HSE06 on r2SCAN geometries run on low-density a-InGaZnO4 (ρ = 5.24 g/cm³), Zn atom (bonded to 4 O; 2.35 Å from the defect) at interstitial H (charge +1; as a hydroxyl; nearest metals Zn at 2.4 Å, Zn at 2.4 Å, In at 2.7 Å, In at 2.7 Å and In at 2.7 Å) (remark: such values missed their lab check; a learned potential made the glass) finished: QCC C_Q for Zn-67 = 21.7 MHz